Simulation summary

At the GGA-PBEsol level, the (110) PtIn5 surface (#140) (7.0 Å thick film) shows a surface energy of 0.64 J/m2.
At the HSE level, the (110) cadmium silicon diphosphide surface (#122) (6.0 Å thick film) shows a surface energy of 0.79 J/m2.
According to r²SCAN, the (11-20) surface of CrMo2CN2 (P-6m2) (8.5 Å film) has a surface energy of 2.69 J/m2.
At the r²SCAN level, the (11-20) PdNi3 surface (#166) (7.7 Å thick film) shows a surface energy of 1.98 J/m2.
At the r2SCAN+D3(BJ)-ATM level, the (010) TiBi2 surface (#70) (10.1 Å thick film) shows a surface energy of 0.93 J/m2.
According to GGA-PBEsol, the (001) surface of ScCo4Sn2Ge4 (I-42m) (8.3 Å film) has a surface energy of 1.48 J/m2.
At the HSE level, the (110) Ag2HgGeS2Te2 surface (#42) (15.0 Å thick film) (remark: doubtful: it includes the strain energy of another functional's geometry) shows a surface energy of 0.19 J/m2.
According to BEEF-vdW, the (100) surface of Au8Ga3Sn2 (C2/m) (13.4 Å film) (remark: doubtful: it includes the strain energy of another functional's geometry) has a surface energy of 0.59 J/m2.
According to GGA-PBEsol, the (001) Sc4GaN5 surface (#71) (7.8 Å thick film) has a surface energy of 3.13 J/m2.
At the GGA-PBEsol level, the (100) In8Al surface (#139) (20.3 Å thick film) shows a surface energy of 0.52 J/m2.
According to HSE, the (101) surface of AgCuGa4 (P4/mmm) (10.2 Å film) (remark: doubtful: it includes the strain energy of another functional's geometry) has a surface energy of 0.79 J/m2.
At the SG4 level, the (11-20) AgNiS2 surface (#194) (6.6 Å thick film) (remark: doubtful: it includes the strain energy of another functional's geometry) shows a surface energy of 0.61 J/m2.